Calculated properties

Q: What does PBEsol give for BaS3 [P-42_1m] (-1% (110) biaxial strain)?
A: The strain normal to the (110) plane is 0.429 %.

Q: What does PBEsol give for AlBN2 [P-4m2] (+1% (110) biaxial strain)?
A: The strain normal to the (110) plane is -0.949 %.

Q: What does PBEsol give for GaAlP2 [P-4m2] (+1.2% (110) biaxial strain) (remark: doubtful)?
A: The strain normal to the (110) plane is -1.179 %.

Q: What does PBEsol give for anatase TiO2 (+4.5% (110) biaxial strain)?
A: The strain normal to the (110) plane is -4.889 %.

Q: What does PBEsol give for AlBP2 [P-4m2] (-2.25% (110) biaxial strain)?
A: The strain normal to the (110) plane is 2.015 %.

Q: What does PBEsol give for YGaN2 [P-4m2] (-0.75% (110) biaxial strain)?
A: The strain normal to the (110) plane is 1.062 %.

Q: What does PBEsol give for body-centered tetragonal In (+1.5% (110) biaxial strain)?
A: The strain normal to the (110) plane is -3.407 %.

Q: What does r2SCAN give for tetragonal CsO2 (+3% (110) biaxial strain)?
A: The strain normal to the (110) plane is -0.863 %.